[diffusion Monte Carlo on cohesion (with LDA's fixed nodes, against r²SCAN+rVV10)] Mg2SeS [P-4m2]: ΔE_coh (DMC − DFT) = -0.16 eV/atom
[DFT-r2SCAN] orthorhombic ScNi₄Si [Cmmm, No. 65]: formation energy from the elements = -0.6 eV/atom
[DFT-r2SCAN] trigonal Ti₃C₂N [P-3m1, No. 164]: modulus of rigidity (G) = 212 GPa, modulus of elasticity in tension = 506 GPa
[DFT-r2SCAN] NiGaSn [F-43m], (110) surface, no spin: surface formation energy = 1.1 J m⁻²
[DFT-r2SCAN] Ga2AlN3 [Imm2], (132) surface: surface formation energy = 2.2 J m⁻²
[DFT-HSE06] tetragonal Bi₂NiO₆ [P4₂/mnm, No. 136]: calculated band gap E_g = 0.8 eV
[r²SCAN+rVV10] trigonal Hg₃Te₂S [P3m1, No. 156], (01-14) slab: surface formation energy = 0.2 J m⁻²
[r²SCAN+U] copper(II) molybdate-III: maximum atomic magnetic moment μ_max = 0.72 μB, saturation magnetic polarisation J_s = 0.00 T, E(lowest non-FM order) − E(FM) = -12 meV per magnetic atom
[DFT-r2SCAN] hexagonal Sc₃In, (20-21) slab: surface formation energy = 1.2 J m⁻²
[DFT-r2SCAN] orthorhombic ZrMnSi₂ [Immm, No. 71]: compression modulus = 134 GPa
[G₀W₀@r²SCAN] hexagonal Ba₃ZrNb₂O₉ [P6₃/mmc, No. 194], start: r²SCAN: min. E_g^dir (G0W0, r2SCAN start) = 1.61 eV, lowest direct bandgap relative to the fundamental bandgap (one-shot GW from r2SCAN) = 0.26 eV
[derived from VASP (r²SCAN) and from the RPA on formation and cohesion (on r²SCAN's orbitals)] tetragonal Zr₃Co₂Zn [P4/mmm, No. 123]: discrepancy in energy of formation between the random-phase approximation and the exchange-correlation functional = 0.092 eV/atom
[DFT-r2SCAN] LiNbO3-type LiUO₃: volume = 13 Å3/atom
[DFT-r2SCAN] orthorhombic Nd₃CuSi₃ [Imm2, No. 44] (remark: 4f levels left out): calculated band gap E_g = 0.0 eV
[DFT-r2SCAN] tetragonal TiMnSb [P4/nmm, No. 129]: modulus of rigidity (G) = 42 GPa, modulus of elasticity in tension = 110 GPa
[r²SCAN+rVV10] rhombohedral Rb₂Pb(SeO₃)₂ [R-3m, No. 166]: modulus of rigidity (G) = 17 GPa, modulus of elasticity in tension = 46 GPa